## TiSnTaS6 (space group R3), +1.6% biaxial strain in the (0001) plane
optB88-vdW results
electronic density of states near the Fermi level (within about 0.2 eV): 0.212 states/eV per atom

## Sn3Sb2Se6 (space group P-31m)
DFT (r2SCAN) results
average volume per atom: 28.9 Å3/atom

## Ta2PdSb3 (space group P-4m2)
PET-OMat-S (machine-learned potential) results
G_VRH: 57.53 GPa
Hill Young's modulus EH: 149.6 GPa
elastic constant C11: 164.1 GPa
elastic constant C12: 112.8 GPa
elastic constant C13: 87.89 GPa
elastic constant C33: 223.4 GPa

## Ba3Au2Zn2P4 (space group P-3m1), -3% biaxial strain in the (0001) plane, other dimensions held
optB88-vdW results
electronic density of states near the Fermi level (within about 0.4 eV): 0.180 states/eV per atom

## MnCo3 (space group P-6m2)
rVV10 results
remark: doubtful; without LO-TO splitting
highest optical phonon frequency at Γ: 284 1/cm

## La2NiCdO6 (space group R-3), on the lattice of La2NiZnO6
DFT (r2SCAN) results
remark: doubtful
hole effective mass (harmonic mean over directions): 0.979 m0

## La2Mn4RhB4 (space group Fmmm)
AM05 results
net magnetic moment μ: 0.50 Bohr magnetons per atom

## Mo5Pt4Mn (space group P4/mmm)
MACE-MPA-0 (machine-learned potential) results
enthalpy of formation: -0.20 eV/atom